Relaxed structures from a DFT study of these cases, among others:
- the reaction AlBr* + F* + HBr(g) → AlBr2* + HF(g) at a top Al atom (originally bonded to 5 F) on α-AlF3(11-20)
- the reaction AlBr2* + F* → Al vacancy + AlFBr2(g) at a top Al atom (originally bonded to 5 F) on α-AlF3(11-20)
- the reaction Al* + 3 F* → Al vacancy + AlF3(g) at a top Al atom (originally bonded to 5 F) on α-AlF3(11-20)
- the reaction Al* + 3 F* + 2 HBr(g) → Al vacancy + AlFBr2(g) + 2 HF(g) at a top Al atom (originally bonded to 5 F) on α-AlF3(11-20)
- the vacancy left by removing a top Al atom (originally bonded to 5 F) and 3 F on α-AlF3(11-20)
- the etch reaction AlF3(s) + 2 HBr(g) → AlFBr2(g) + 2 HF(g) of bulk AlF3 (R-3c)
- gaseous AlFBr2
- the reaction AlBr* + F* + SiBr4(g) → AlBr2* + SiFBr3(g) at a top Al atom (originally bonded to 5 F) on α-AlF3(11-20)

They can include metastable forms and reference structures, such as a clean host or a free molecule. Learned potentials proposed many of the starting structures, and made any amorphous part.

A slab (Al32Br2F94), relaxed in r2SCAN+rVV10 with the first 20 atoms held:
128
Lattice="11.8504 0 0 4.3882 11.694 0 0 0 30" pbc="T T F"
F 0.965 1.328 6.005
F 8.915 1.521 6.021
F 5.028 4.251 6.005
F 12.96 4.435 6.013
F 9.062 7.156 6.022
F 5.164 7.356 6.008
F 13.143 10.1 6.006
F 9.213 10.267 6
F 6.961 2.878 6.901
F 11.018 5.801 6.902
F 15.077 8.724 6.902
F 7.287 11.648 6.902
Al 1.901 1.391 7.354
Al 7.961 1.445 7.357
Al 5.964 4.315 7.354
Al 12.016 4.366 7.356
Al 10.017 7.234 7.358
Al 4.225 7.288 7.354
Al 8.283 10.21 7.353
Al 14.081 10.161 7.354
F 12.883 2.878 7.973
F 5.095 5.801 7.972
F 9.153 8.725 7.973
F 13.211 11.648 7.973
F 6.498 0.767 8.141
F 3.366 2.069 8.127
F 10.555 3.691 8.14
F 7.429 4.994 8.133
F 2.761 6.609 8.123
F 11.481 7.918 8.13
F 6.822 9.535 8.139
F 15.541 10.837 8.131
F 1.306 0.501 8.756
F 8.545 2.332 8.766
F 5.38 3.42 8.752
F 12.605 5.258 8.752
F 9.444 6.349 8.766
F 4.81 8.179 8.755
F 13.49 9.273 8.757
F 8.873 11.101 8.755
F 10.85 1.417 9.238
F 3.074 4.341 9.23
F 7.125 7.263 9.238
F 11.177 10.187 9.242
Al 3.955 2.852 9.661
Al 9.973 2.909 9.676
Al 8.02 5.78 9.668
Al 14.03 5.83 9.658
Al 6.228 8.746 9.671
Al 12.067 8.696 9.665
Al 16.116 11.616 9.665
Al 10.292 11.676 9.671
F 4.925 1.414 10.122
F 8.992 4.343 10.129
F 13.048 7.264 10.118
F 5.252 10.186 10.121
F 7.294 0.612 10.606
F 2.55 2.218 10.57
F 11.373 3.531 10.598
F 6.611 5.169 10.574
F 3.575 6.461 10.573
F 10.671 8.068 10.588
F 7.643 9.346 10.585
F 14.711 10.998 10.588
F 0.496 0.759 11.149
F 4.602 3.68 11.143
F 13.414 4.976 11.126
F 12.674 9.544 11.149
F 9.351 2.069 11.163
F 8.65 6.613 11.16
F 5.588 7.921 11.153
F 9.658 10.844 11.16
F 6.995 2.914 11.592
F 11.044 5.802 11.633
F 15.051 8.734 11.613
F 7.252 11.605 11.569
Al 1.916 1.359 12.039
Al 7.935 1.467 12.073
Al 5.998 4.339 12.053
Al 12.038 4.369 12.079
Al 10.058 7.231 12.078
Al 4.175 7.295 12.075
Al 8.254 10.196 12.06
Al 14.066 10.158 12.077
F 12.903 2.852 12.485
F 5.091 5.812 12.476
F 9.178 8.733 12.506
F 13.192 11.664 12.503
F 3.385 1.857 12.939
F 6.478 0.984 13.017
F 10.629 3.809 13.018
F 7.402 4.911 12.995
F 2.728 6.733 12.966
F 11.495 7.804 12.996
F 6.853 9.623 12.999
F 15.478 10.73 13.001
F 3.133 4.244 13.382
F 1.334 0.583 13.58
F 8.542 2.236 13.608
F 5.451 3.505 13.583
F 12.696 5.14 13.581
F 9.462 6.46 13.605
F 4.775 8.097 13.582
F 13.441 9.37 13.603
F 11.2 10.33 13.632
F 8.813 11.027 13.59
F 10.873 1.429 13.772
F 7.112 7.26 13.791
Al 3.942 2.876 14.257
Al 2.438 5.623 14.341
Al 5.863 0.021 14.357
Al 10.001 2.912 14.393
Al 8.008 5.794 14.401
Al 6.227 8.736 14.394
Al 11.888 8.831 14.366
Al 16.106 11.624 14.378
F 9.002 4.342 14.828
F 5.243 10.193 14.83
F 4.839 1.458 14.888
F 3.901 5.83 15.136
F 10.594 8.765 15.407
F 15.193 11.589 15.747
F 10.876 2.934 15.786
F 7.168 5.755 15.811
Br 13.107 7.219 15.775
F 7.105 8.799 15.781
F 11.113 11.669 15.755
Br 2.442 3.201 15.974

A slab (Al32Br2F94), relaxed in r2SCAN+rVV10 with the first 20 atoms held:
128
Lattice="11.8504 0 0 4.3882 11.694 0 0 0 30" pbc="T T F"
F 0.965 1.328 6.005
F 8.915 1.521 6.021
F 5.028 4.251 6.005
F 12.96 4.435 6.013
F 9.062 7.156 6.022
F 5.164 7.356 6.008
F 13.143 10.1 6.006
F 9.213 10.267 6
F 6.961 2.878 6.901
F 11.018 5.801 6.902
F 15.077 8.724 6.902
F 7.287 11.648 6.902
Al 1.901 1.391 7.354
Al 7.961 1.445 7.357
Al 5.964 4.315 7.354
Al 12.016 4.366 7.356
Al 10.017 7.234 7.358
Al 4.225 7.288 7.354
Al 8.283 10.21 7.353
Al 14.081 10.161 7.354
F 12.88 2.877 7.974
F 5.092 5.801 7.971
F 9.155 8.725 7.972
F 13.212 11.648 7.973
F 6.497 0.765 8.133
F 3.368 2.078 8.11
F 10.55 3.686 8.131
F 7.424 4.989 8.144
F 2.763 6.62 8.143
F 11.481 7.916 8.135
F 6.823 9.53 8.137
F 15.54 10.831 8.139
F 1.307 0.494 8.749
F 5.376 3.42 8.745
F 8.539 2.332 8.766
F 12.601 5.26 8.757
F 9.436 6.349 8.766
F 4.81 8.174 8.761
F 13.49 9.272 8.757
F 8.874 11.1 8.755
F 10.844 1.407 9.235
F 3.064 4.351 9.224
F 7.118 7.256 9.242
F 11.181 10.191 9.241
Al 3.947 2.856 9.65
Al 9.968 2.902 9.667
Al 8.015 5.775 9.677
Al 14.025 5.833 9.668
Al 6.233 8.744 9.672
Al 12.068 8.701 9.667
Al 16.126 11.616 9.671
Al 10.293 11.682 9.667
F 4.923 1.419 10.114
F 8.994 4.34 10.129
F 13.045 7.268 10.126
F 5.26 10.18 10.125
F 2.534 2.224 10.535
F 7.298 0.614 10.598
F 11.374 3.53 10.572
F 6.612 5.173 10.601
F 3.557 6.458 10.62
F 10.673 8.074 10.592
F 7.655 9.334 10.581
F 14.73 10.982 10.6
F 0.513 0.764 11.138
F 4.586 3.707 11.112
F 13.402 4.991 11.148
F 9.353 2.066 11.158
F 8.648 6.614 11.164
F 5.591 7.918 11.165
F 12.686 9.543 11.153
F 9.671 10.844 11.155
F 7.262 11.599 11.531
F 6.997 2.913 11.581
F 11.038 5.799 11.624
F 15.045 8.711 11.67
Al 1.95 1.369 12.032
Al 8.264 10.207 12.049
Al 7.934 1.468 12.069
Al 5.973 4.309 12.065
Al 12.013 4.348 12.059
Al 10.058 7.233 12.076
Al 4.199 7.292 12.098
Al 14.074 10.166 12.089
F 12.892 2.849 12.467
F 5.084 5.8 12.511
F 9.184 8.737 12.509
F 13.193 11.666 12.5
F 3.446 1.873 12.85
F 6.48 0.984 13.006
F 10.599 3.793 12.986
F 7.368 4.887 13.032
F 11.501 7.798 13.001
F 6.861 9.621 12.98
F 15.482 10.725 13.024
F 2.799 6.719 13.091
F 3.015 4.236 13.401
F 1.355 0.552 13.531
F 5.368 3.459 13.524
F 8.546 2.226 13.607
F 12.609 5.14 13.605
F 9.471 6.45 13.598
F 4.806 8.073 13.625
F 13.426 9.39 13.615
F 11.161 10.329 13.619
F 8.802 11.045 13.583
F 10.892 1.43 13.769
F 7.134 7.261 13.79
Al 3.844 2.845 14.314
Al 2.325 5.578 14.347
Al 11.869 8.863 14.349
Al 5.844 0.058 14.358
Al 10.008 2.902 14.386
Al 8.021 5.786 14.401
Al 6.271 8.754 14.393
Al 16.148 11.64 14.379
F 9.007 4.336 14.825
F 5.28 10.195 14.832
F 4.864 1.472 14.913
F 2.46 2.47 15.175
F 10.614 8.731 15.424
F 11.145 11.648 15.726
F 15.234 11.59 15.748
F 10.895 2.955 15.769
F 7.211 5.789 15.832
Br 13.164 7.254 15.769
F 7.147 8.797 15.781
Br 3.986 5.006 15.934

A slab (Al32Br2F94), relaxed in r2SCAN+rVV10 with the first 20 atoms held:
128
Lattice="11.8504 0 0 4.3882 11.694 0 0 0 30" pbc="T T F"
F 0.965 1.328 6.005
F 8.915 1.521 6.021
F 5.028 4.251 6.005
F 12.96 4.435 6.013
F 9.062 7.156 6.022
F 5.164 7.356 6.008
F 13.143 10.1 6.006
F 9.213 10.267 6
F 6.961 2.878 6.901
F 11.018 5.801 6.902
F 15.077 8.724 6.902
F 7.287 11.648 6.902
Al 1.901 1.391 7.354
Al 7.961 1.445 7.357
Al 5.964 4.315 7.354
Al 12.016 4.366 7.356
Al 10.017 7.234 7.358
Al 4.225 7.288 7.354
Al 8.283 10.21 7.353
Al 14.081 10.161 7.354
F 12.881 2.878 7.975
F 5.092 5.8 7.973
F 9.154 8.724 7.971
F 13.213 11.649 7.973
F 6.499 0.759 8.138
F 3.365 2.068 8.12
F 10.551 3.686 8.139
F 7.433 5.004 8.123
F 2.766 6.621 8.144
F 11.476 7.913 8.149
F 6.825 9.539 8.148
F 15.538 10.833 8.142
F 5.375 3.41 8.735
F 12.601 5.269 8.743
F 1.305 0.498 8.751
F 8.533 2.329 8.77
F 9.453 6.353 8.772
F 4.817 8.175 8.758
F 13.486 9.277 8.761
F 8.874 11.095 8.76
F 10.843 1.411 9.247
F 3.062 4.343 9.22
F 7.133 7.273 9.241
F 11.176 10.181 9.253
Al 3.949 2.852 9.649
Al 9.957 2.903 9.673
Al 8.027 5.79 9.665
Al 14.023 5.826 9.667
Al 6.233 8.749 9.681
Al 12.07 8.696 9.678
Al 16.125 11.617 9.674
Al 10.291 11.675 9.67
F 4.927 1.413 10.114
F 8.981 4.343 10.128
F 13.05 7.268 10.127
F 5.256 10.182 10.127
F 6.61 5.175 10.541
F 7.3 0.591 10.605
F 2.555 2.23 10.574
F 11.336 3.544 10.596
F 3.556 6.442 10.619
F 10.687 8.08 10.635
F 7.648 9.349 10.604
F 14.726 10.976 10.603
F 0.518 0.752 11.143
F 4.613 3.702 11.089
F 13.361 4.978 11.11
F 9.349 2.054 11.166
F 8.65 6.635 11.165
F 5.58 7.923 11.164
F 12.683 9.537 11.173
F 9.673 10.849 11.171
F 6.998 2.889 11.542
F 7.275 11.624 11.558
F 11.01 5.809 11.662
F 15.031 8.69 11.686
Al 6.012 4.319 12.003
Al 1.936 1.375 12.055
Al 7.925 1.452 12.069
Al 11.996 4.357 12.075
Al 10.05 7.248 12.114
Al 4.195 7.267 12.107
Al 8.266 10.227 12.071
Al 14.079 10.156 12.091
F 12.84 2.829 12.455
F 5.139 5.802 12.48
F 9.187 8.763 12.54
F 13.183 11.649 12.517
F 7.435 4.891 12.926
F 6.472 0.969 13.029
F 3.384 1.864 12.971
F 6.861 9.651 12.999
F 15.486 10.728 13.012
F 10.61 3.796 13.068
F 3.008 4.186 13.119
F 2.852 6.645 13.105
F 11.473 7.817 13.097
F 5.44 3.479 13.474
F 12.637 5.173 13.545
F 1.329 0.545 13.553
F 8.515 2.23 13.6
F 9.445 6.473 13.631
F 4.805 8.073 13.624
F 13.458 9.381 13.642
F 8.804 11.082 13.616
F 7.135 7.278 13.745
F 10.882 1.439 13.828
F 11.156 10.329 13.83
Al 3.895 3.05 14.261
Al 2.407 5.391 14.323
Al 5.803 0.137 14.422
Al 9.942 2.892 14.43
Al 7.962 5.774 14.355
Al 6.262 8.75 14.387
Al 11.961 8.846 14.432
Al 16.118 11.62 14.393
F 8.968 4.365 14.831
F 5.278 10.189 14.849
F 4.794 1.612 14.925
F 3.975 4.88 15.055
Br 1.945 3.006 15.649
F 6.965 5.678 15.661
F 10.954 8.683 15.72
F 15.177 11.502 15.738
F 6.618 0.114 15.846
Br 13.45 7.078 15.795
F 7.166 8.771 15.761
F 10.571 2.788 15.942

A slab (Al32Br2F94), relaxed in r2SCAN+rVV10 with the first 20 atoms held:
128
Lattice="11.8504 0 0 4.3882 11.694 0 0 0 30" pbc="T T F"
F 0.965 1.328 6.005
F 8.915 1.521 6.021
F 5.028 4.251 6.005
F 12.96 4.435 6.013
F 9.062 7.156 6.022
F 5.164 7.356 6.008
F 13.143 10.1 6.006
F 9.213 10.267 6
F 6.961 2.878 6.901
F 11.018 5.801 6.902
F 15.077 8.724 6.902
F 7.287 11.648 6.902
Al 1.901 1.391 7.354
Al 7.961 1.445 7.357
Al 5.964 4.315 7.354
Al 12.016 4.366 7.356
Al 10.017 7.234 7.358
Al 4.225 7.288 7.354
Al 8.283 10.21 7.353
Al 14.081 10.161 7.354
F 12.88 2.877 7.974
F 5.092 5.801 7.971
F 9.155 8.725 7.973
F 13.212 11.648 7.973
F 6.496 0.765 8.133
F 3.368 2.078 8.111
F 10.55 3.686 8.131
F 7.424 4.988 8.145
F 2.763 6.62 8.143
F 11.481 7.916 8.135
F 6.822 9.529 8.136
F 15.54 10.832 8.138
F 1.307 0.494 8.749
F 5.376 3.42 8.746
F 8.539 2.332 8.766
F 12.601 5.26 8.757
F 9.436 6.349 8.767
F 4.81 8.174 8.761
F 13.491 9.272 8.757
F 8.874 11.1 8.755
F 10.845 1.408 9.235
F 3.064 4.352 9.225
F 7.119 7.256 9.243
F 11.181 10.191 9.241
Al 3.947 2.856 9.651
Al 9.969 2.902 9.667
Al 8.015 5.775 9.678
Al 14.025 5.832 9.669
Al 6.234 8.744 9.671
Al 12.068 8.701 9.666
Al 16.126 11.616 9.67
Al 10.293 11.682 9.666
F 4.923 1.419 10.114
F 8.994 4.34 10.13
F 13.045 7.267 10.126
F 5.26 10.18 10.124
F 2.534 2.225 10.537
F 7.298 0.615 10.596
F 11.374 3.531 10.574
F 6.613 5.174 10.604
F 3.557 6.458 10.62
F 10.673 8.074 10.592
F 7.656 9.335 10.578
F 14.729 10.982 10.598
F 0.512 0.764 11.138
F 4.587 3.706 11.112
F 13.402 4.991 11.149
F 9.353 2.066 11.158
F 8.649 6.613 11.165
F 5.592 7.918 11.164
F 12.686 9.544 11.153
F 9.671 10.843 11.154
F 7.262 11.6 11.528
F 7 2.915 11.582
F 11.038 5.8 11.626
F 15.044 8.711 11.668
Al 1.948 1.368 12.032
Al 8.263 10.207 12.046
Al 7.934 1.468 12.068
Al 5.974 4.309 12.067
Al 12.013 4.348 12.061
Al 10.059 7.234 12.076
Al 4.2 7.293 12.097
Al 14.074 10.167 12.087
F 12.891 2.849 12.468
F 5.082 5.8 12.511
F 9.182 8.737 12.508
F 13.193 11.666 12.498
F 3.443 1.872 12.853
F 6.478 0.984 13.002
F 10.598 3.793 12.989
F 7.363 4.888 13.041
F 11.5 7.799 13.004
F 6.858 9.622 12.973
F 15.483 10.725 13.019
F 2.799 6.72 13.09
F 3.014 4.235 13.401
F 1.355 0.55 13.531
F 5.368 3.456 13.523
F 8.545 2.224 13.607
F 12.611 5.141 13.606
F 9.473 6.451 13.599
F 4.807 8.075 13.624
F 13.427 9.393 13.614
F 11.158 10.328 13.613
F 8.8 11.046 13.581
F 10.893 1.43 13.769
F 7.131 7.26 13.79
Al 3.844 2.845 14.315
Al 2.328 5.58 14.346
Al 11.871 8.867 14.35
Al 5.844 0.058 14.355
Al 10.006 2.9 14.387
Al 8.026 5.791 14.406
Al 6.275 8.757 14.39
Al 16.146 11.637 14.378
F 9.003 4.334 14.826
F 5.278 10.193 14.832
F 4.861 1.469 14.913
F 2.461 2.478 15.182
F 10.624 8.742 15.434
F 15.224 11.581 15.741
F 11.153 11.653 15.717
F 10.885 2.946 15.774
Br 13.168 7.254 15.769
F 7.17 8.82 15.765
Br 3.997 5.012 15.928
F 7.244 5.82 15.851
